Calculations on a Zn atom (bonded to 5 O; 3.82 Å from the defect) at an O vacancy (charge 0; the missing O was bonded to 2 In and 2 Zn; nearest metals In at 1.5 Å, Zn at 1.9 Å, Zn at 2.4 Å, In at 2.5 Å and Zn at 2.9 Å) in amorphous oxide of In and Zn in the atomic ratio 1:2 with r2SCAN (remark: such values missed their lab check; a learned potential made the glass; includes a lasting rearrangement of the glass) yield a zinc-67 quadrupolar coupling C_Q of 8.4 MHz and a quadrupole asymmetry parameter η of 0.88.

Calculations on a Zn atom (bonded to 4 O; 2.60 Å from the defect) at interstitial H (charge -1; as a hydroxyl; nearest metals Zn at 2.4 Å, Zn at 2.6 Å, In at 2.7 Å, In at 2.8 Å and In at 2.8 Å) in amorphous In-Zn oxide (In:Zn = 2:1) with LAK on r²SCAN geometries (remark: such values missed their lab check; a learned potential made the glass; it may ionize in a larger cell; metals trap two of the electrons, and in HSE06 such forms are almost never as stable as charge +1) yield a zinc-67 quadrupolar coupling C_Q of -22.3 MHz.

With r²SCAN with semicore states, we obtain for a Zn atom (bonded to 4 O at 1.92 to 1.98 Å) (the higher in coupling of 2 such) in amorphous Ga-Zn oxide (Ga:Zn = 1:2) (defect-free, quenched sample 6) (remark: such values missed their lab check; a learned potential made the glass) a zinc-67 quadrupolar coupling C_Q of 19.8 MHz.

Calculations on a Zn atom (bonded to 4 O at 1.94 to 2.05 Å) in amorphous oxide of In and Zn in the atomic ratio 1:3 (defect-free quenched configuration #7) with r²SCAN with semicore states (remark: such values missed their lab check; a learned potential made the glass; the sign means little, as η is near 1) yield a zinc-67 quadrupolar coupling C_Q of -16.6 MHz.

Calculations on a Zn atom (bonded to 4 O; 3.64 Å from the defect) at an O vacancy with one H 2.5 Å away (charge -1; as H on metal; the missing O was bonded to 2 In and 2 Zn; the metals nearest to the vacant site are In at 1.6 Å, In at 1.9 Å, In at 2.5 Å, Zn at 2.5 Å and Zn at 2.8 Å) in amorphous 5:1:6 indium-gallium-zinc oxide with r2SCAN (remark: such values missed their lab check; a learned potential made the glass; it may ionize in a larger cell; metals trap two of the electrons, and in HSE06 such forms are almost never as stable as charge +1; includes a lasting rearrangement of the glass) yield a zinc-67 quadrupolar coupling C_Q of 14.0 MHz and a quadrupole asymmetry parameter η of 0.61.

With LAK on r²SCAN geometries, we obtain for a Zn atom (bonded to 3 O; to 4 O without the defect; 1.61 Å from the defect) at an O vacancy (charge 0; the missing O was bonded to 4 Zn; nearest metals Zn at 1.6 Å, Zn at 1.7 Å, Zn at 1.7 Å, Zn at 2.0 Å and Zn at 3.1 Å) in amorphous Ga-Zn oxide (Ga:Zn = 1:5) (remark: such values missed their lab check; a learned potential made the glass) a zinc-67 quadrupolar coupling C_Q of 28.8 MHz.

Calculations on a Zn atom (bonded to 4 O; 3.71 Å from the defect) at an O vacancy (charge 0; the missing O was bonded to 4 In; nearest metals In at 1.7 Å, In at 2.0 Å, In at 2.5 Å, In at 2.9 Å and Zn at 3.7 Å) in amorphous 10:1:1 indium-gallium-zinc oxide with LAK on r²SCAN geometries (remark: such values missed their lab check; a learned potential made the glass; the sign means little, as η is near 1) yield a zinc-67 quadrupolar coupling C_Q of 16.6 MHz.

With LAK on r²SCAN geometries, we obtain for a Zn atom (bonded to 4 O; 3.82 Å from the defect) at an O vacancy (charge 0; the missing O was bonded to 2 In, 1 Ga and 1 Zn; nearest metals In at 1.7 Å, Zn at 1.9 Å, Ga at 2.1 Å, In at 2.7 Å and Zn at 3.7 Å) in amorphous 2:1:3 indium-gallium-zinc oxide (remark: such values missed their lab check; a learned potential made the glass) a zinc-67 quadrupolar coupling C_Q of -22.0 MHz.

With HSE06 on r²SCAN geometries, we obtain for a Zn atom (bonded to 5 O; 2.69 Å from the defect) at an O vacancy holding two H (charge +2; as one H on metal and a hydroxyl; the missing O was bonded to 3 In and 1 Zn; nearest metals In at 2.2 Å, In at 2.4 Å, Zn at 2.5 Å, In at 3.1 Å and In at 3.2 Å) in amorphous 1:3:6 indium-gallium-zinc oxide (remark: such values missed their lab check; a learned potential made the glass) a zinc-67 quadrupolar coupling C_Q of 17.5 MHz.

With r2SCAN, we obtain for a Zn atom (bonded to 4 O; 3.86 Å from the defect) at an O vacancy holding two H (charge 0; as two H on metals; the missing O was bonded to 2 In, 1 Ga and 1 Zn; nearest metals Zn at 2.1 Å, Ga at 2.1 Å, In at 2.2 Å, In at 2.3 Å and In at 3.4 Å) in amorphous 5:1:3 indium-gallium-zinc oxide (remark: such values missed their lab check; a learned potential made the glass) a zinc-67 quadrupolar coupling C_Q of -23.6 MHz and a quadrupole asymmetry parameter η of 0.68.

With r2SCAN, we obtain for a Zn atom (bonded to 4 O; 3.62 Å from the defect) at an O vacancy with one H 4.0 Å away (charge -1; as H on metal; the missing O was bonded to 4 Zn; the metals nearest to the vacant site are In at 1.9 Å, Zn at 2.0 Å, Zn at 2.0 Å, Zn at 2.0 Å and In at 3.2 Å) in amorphous In-Zn oxide (In:Zn = 1:5) (remark: such values missed their lab check; a learned potential made the glass; it may ionize in a larger cell; metals trap two of the electrons, and in HSE06 such forms are almost never as stable as charge +1) a zinc-67 quadrupolar coupling C_Q of -11.1 MHz and a quadrupole asymmetry parameter η of 0.49.

With r2SCAN, we obtain for a Zn atom (bonded to 4 O and 1 H; to 4 O without the defect; 2.22 Å from the defect) at interstitial H (charge -1; as H on metal; nearest metals Zn at 1.8 Å, Ga at 1.8 Å, Zn at 2.2 Å, Zn at 2.5 Å and Zn at 2.7 Å) in amorphous 1:1:4 indium-gallium-zinc oxide (remark: such values missed their lab check; a learned potential made the glass; usually not the lowest form at this charge) a zinc-67 quadrupolar coupling C_Q of -10.8 MHz and a quadrupole asymmetry parameter η of 0.69.